At the GGA-PBEsol level, the (001) surface of Y3Pt (Pnma) (16.1 Å film) shows an E$_{surf}$ of 1.3 J m⁻². At the PET-OMat-S (machine-learned potential) level, the point defect P$_{\mathrm{S}}$ (5-fold site) in CsLiMgS$_2$ (C2/m, No. 12) (substitution level 1/12) shows a substitution energy of 3.1 eV. According to r²SCAN, the point defect F$_{\mathrm{O}}$ in NiC$_4$N$_2$H$_8$O$_4$ (C2/m, No. 12) (substitution level 1/8) (remark: doubtful: it includes the strain energy of another functional's geometry) has a substitution energy of 1.2 eV. At the MS1 level, the (11-20) surface of MgHfAs2 (R-3m) (11.4 Å film) (remark: doubtful: it includes the strain energy of another functional's geometry) shows an E$_{surf}$ of 1.0 J m⁻².